DFT results

Within DFT-r2SCAN, a silver-on-palladium substitution in Pd2 Pt5 Zn1 [No. 55] (site fraction 1/8) is found to have a ΔE_sub of 0.34 eV. Within DFT-r2SCAN, PdIn3 [Cmcm] is found to have an average volume per atom of 21.8 A^3/atom. The (001) facet of Al2 Ir1 Sc1 [No. 63] (thickness t = 7.0 Å) was studied in DFT-HSE06 (remark: doubtful: it includes the strain energy of another functional's geometry), where its γ_surf equals 1.71 J m-2. A neutral nickel-on-platinum antisite in Fe3 Ni4 Pt1 [No. 139] (32-atom simulation cell, with respect to the elemental phases) was studied in DFT-r2SCAN, where its defect formation energy equals 0.55 eV. Sn substituting for Zr in ZrSi2 [C2/c] (1 in 10) was studied in r2SCAN+SOC, where its average DOS within approximately ±0.4 eV of the Fermi level equals 0.237 states/eV per atom. Co1 Ge1 Ni1 Si1 [No. 25] was studied in DFT-PBEsol, where its average DOS within approximately ±0.2 eV of the Fermi level equals 0.425 states/eV per atom, its average electron speed at the Fermi level equals 3.647 10⁵ m/s, its spin polarisation near the Fermi level equals -32.46 % and its highest spin moment of any atom equals 0.328 μ_B. Within rMS-RPBEl, Mo3 S5 Se5 W2 [No. 8] is found to have a theoretical largest spacing between adjacent energy levels near the Fermi level of 1.062 eV and a theoretical gap between the highest occupied and lowest unoccupied levels of 1.062 eV. Within DFT-r2SCAN, the (110) facet of Al3 Pt1 [No. 62] (thickness t = 7.6 Å) is found to have a ⟨dNN⟩ of 2.516 Å, a z_max − z_min of the slab's atomic positions of 6.045 Å and a shortest interatomic contact of 2.432 Å.